GGA-PBEsol gives orthorhombic MgHg2S3 [Imm2, orthorhombic] a hole conductivity effective mass (directional harmonic mean) of 0.215 m₀, a shear modulus (VRH average) of 16.30 GPa, a Hill Young's modulus E_H of 44.77 GPa, a VRH Poisson's ratio of 0.373 and an aggregate compressional wave velocity V_P of 3.688 km s⁻¹.
vdW-DF-cx predicts that trigonal RbScGeBr6 [P312, trigonal] has a hole conductivity effective mass (directional harmonic mean) of 2.515 m₀.
GGA-PBEsol predicts that rhombohedral NaLaScNbO6 [R3, rhombohedral] has a hole conductivity effective mass (directional harmonic mean) of 2.049 m₀, a shear modulus (VRH average) of 45.73 GPa, a Hill Young's modulus E_H of 118.6 GPa, an elastic stiffness coefficient c11 of 204.2 GPa, an elastic stiffness coefficient c12 of 99.70 GPa and an elastic stiffness coefficient c13 of 49.29 GPa.
r²SCAN+rVV10 gives monoclinic MgWSe4 [C2/c, monoclinic] (remark: doubtful: the gap is so narrow that the bands may be inverted) a hole conductivity effective mass (directional harmonic mean) of 0.248 m₀.
BLYP gives tetragonal MgIn2Te4 [P-42m, tetragonal] a hole conductivity effective mass (directional harmonic mean) of 0.292 m₀, a shear modulus (VRH average) of 11.89 GPa, a Hill Young's modulus E_H of 29.80 GPa, an elastic stiffness coefficient c11 of 31.41 GPa and an elastic stiffness coefficient c12 of 17.50 GPa.
GGA-PBEsol gives tetragonal Cs2HgSnTe4 [I-42m, tetragonal] a hole conductivity effective mass (directional harmonic mean) of 0.478 m₀, a shear modulus (VRH average) of 7.30 GPa, a Hill Young's modulus E_H of 19.04 GPa, an elastic stiffness coefficient c11 of 27.41 GPa and an elastic stiffness coefficient c12 of 10.38 GPa.
MS0 predicts that rhombohedral LuLaN2 [R-3m, rhombohedral] has a hole conductivity effective mass (directional harmonic mean) of 0.444 m₀.
HSE predicts that cubic MgTlInZnF6 [F-43m, cubic] (remark: doubtful) has a hole conductivity effective mass (directional harmonic mean) of 1.243 m₀.
BLYP gives CdZn3Si2O8 [R-3m] a hole conductivity effective mass (directional harmonic mean) of 1.156 m₀.
PBEsol+D3(BJ) predicts that tetragonal ordered Cd0.8Zn0.2Se0.2Te0.8 [I-4m2, tetragonal] has a hole conductivity effective mass (directional harmonic mean) of 0.151 m₀.
r²SCAN gives Sc5AgSe8 [F-43m] a hole conductivity effective mass (directional harmonic mean) of 0.681 m₀.
DFT-LDA gives rhombohedral CaZrO3 [R-3c, rhombohedral] a hole conductivity effective mass (directional harmonic mean) of 0.742 m₀.